Calculated properties

Task: estimate the PBEsol ΔSCF on r2SCAN+rVV10 geometries result for a surface Co atom (bonded to 9 Co, and to O of the adsorbate; 0.1 Å above the adsorbate-free surface's top heavy atom; one of 3 alike) beside the adsorbed product of the step MoO2Cl2 → MoO2Cl* + Cl* on bare Co(0001) surface (adsorbed at a surface density of 1.19 × 10¹⁴ per cm²) (remark: its lab check passed, but had no case like this; the product may have lower forms; about the mean of a spin-split line).
Answer: Co 2p3/2 CLS relative to the substrate component -0.18 eV

Q: What does PBEsol ΔSCF on r2SCAN+rVV10 geometries give for a Co atom (in C11H10Co2O5; bonded to 5 C, and to Al of the surface) of the adsorbed product of the step CCTBA → CO* + C11H10Co2O5* (CCTBA dissociates at its Co-C bond) on bare Al(111) surface (adsorbed at a surface density of 0.91 × 10¹⁴ per cm²) (remark: not checked against measurements; the product may have lower forms; less sure for a transition metal in a compound)?
A: The core-level Co 2p3/2 binding-energy shift (relative to Co bonded to 5 C and Co in gaseous CCTBA, after adding the adsorbate-free surface's work function) is -2.34 eV.

Q: What does PBEsol ΔSCF on r2SCAN+rVV10 geometries give for a Co atom (in C12H9Co2O6; bonded to 5 C) of reacted dicobalt hexacarbonyl tert-butylacetylene (split into C12H9Co2O6 (on O and Ru) and H (on Ru)) on (2×2)-O_hcp/Ru(0001) at θ_O = 0.25 (adsorbed at a surface density of 0.57 × 10¹⁴ per cm²) (remark: not checked against measurements; other products may be lower; less sure for a transition metal in a compound)?
A: The core-level Co 2p3/2 binding-energy shift (relative to Co bonded to 5 C and Co in gaseous CCTBA, after adding the adsorbate-free surface's work function) is -2.39 eV.